First-principles data

tetragonal Zr2Co (space group I4/mcm, No. 140) by HSE06 (remark: without LO-TO splitting) -> top zone-centre optical mode 212 cm^-1
monoclinic BaPbSe3 (space group C2/m, No. 12) by HSE06 -> V/N 35 Å^3/atom